La2SeSCl2 (Pmn2_1, #31) by r2SCAN+D4 => mean electronic relative permittivity 6.025, long-wavelength refractive index (mean over directions) 2.455
Ga3Al4Sb7 (I-4m2, #119) by PBEsol (remark: doubtful) => mean electronic relative permittivity 14.36, mean lattice thermal conductivity at 300 K 26.00 W/(m K), lattice thermal conductivity across the c axis at 300 K 29.28 W/(m K), mean lattice thermal conductivity at 300 K with a single isotope of each element 26.47 W/(m K), long-wavelength refractive index (mean over directions) 3.789
NaAgGa2S4 (I-42m, #121) by PBEsol (remark: doubtful) => mean electronic relative permittivity 5.919, long-wavelength refractive index (mean over directions) 2.433
Cd2Sc3InO8 (R-3m) by PBEsol => mean electronic relative permittivity 4.653, long-wavelength refractive index (mean over directions) 2.157, birefringence (extraordinary less ordinary index) 0.011
KBrF2 (P6_3/mmc, #194) by PBEsol => mean electronic relative permittivity 2.221, long-wavelength refractive index (mean over directions) 1.490, birefringence (extraordinary less ordinary index) 0.217
Cu2SiS2Te (Imm2, #44), at 12 GPa by r2SCAN (remark: doubtful) => mean electronic relative permittivity 9.113, long-wavelength refractive index (mean over directions) 3.019
RbScF2Br2 (P4/mmm, #123) by PBEsol => mean electronic relative permittivity 3.075, long-wavelength refractive index (mean over directions) 1.754, birefringence (extraordinary less ordinary index) 0.213
SrZnSeO5 (C2/c, #15) by PBEsol (remark: doubtful) => mean electronic relative permittivity 4.746, long-wavelength refractive index (mean over directions) 2.179
MgSbO3 (R-3, #148), on the lattice of MgBiO3 by r2SCAN => mean electronic relative permittivity 5.141, long-wavelength refractive index (mean over directions) 2.267, birefringence (extraordinary less ordinary index) -0.059
CsPbBr3 (I4/mcm, #140) by r2SCAN => mean electronic relative permittivity 4.032, long-wavelength refractive index (mean over directions) 2.008
Na2Al2PoTe3 (Fmm2, #42) by r2SCAN => mean electronic relative permittivity 6.806, long-wavelength refractive index (mean over directions) 2.609
Ge4S7O (P1, #1) by PBEsol => mean electronic relative permittivity 6.130, long-wavelength refractive index (mean over directions) 2.476